Computed values

crystal, symmetry, method, Debye temperature ΘD from the average sound velocity [K]
orthorhombic RuBi2, "Pnnm, orthorhombic", rev-vdW-DF2, 245.0